Computed values

tetragonal AuAl [No. 140], (100) slab, 13.1 Å film by r2SCAN+SOC (remark: doubtful: it includes the strain energy of another functional's geometry) => surface energy per unit area 0.7 J m⁻²
orthorhombic SrLaCo [No. 63], (001) slab, 9.8 Å film by r2SCAN+SOC (remark: doubtful: it includes the strain energy of another functional's geometry) => surface energy per unit area 0.5 J m⁻²
LaZnSi [I41md], (110) surface, 7.5 Å film by PET-MAD-S 1.6 (machine-learned potential) => surface energy per unit area 1.2 J m⁻²
Mg4CuIn [C2/c], (100) surface, 7.6 Å film by MACE-MPA-0 (machine-learned potential) => surface energy per unit area 0.8 J m⁻²
tetragonal ScZrZn2 [No. 123], (110) slab, 11.5 Å film by r2SCAN+SOC => surface energy per unit area 1.6 J m⁻²
orthorhombic Y2Se2Te [No. 71], (010) slab, 8.4 Å film by r²SCAN => surface energy per unit area 0.4 J m⁻²
rhombohedral Au [No. 166], (0001) slab, 7.1 Å film by PET-MAD-S 1.6 (machine-learned potential) => surface energy per unit area 0.8 J m⁻² [measured: Au (Fm-3m): mean surface energy 1.39 J/m² (at melting point)]
orthorhombic GeS2 [No. 43], (010) slab, 20.7 Å film by PET-OMAD-S (machine-learned potential) => surface energy per unit area 0.3 J m⁻²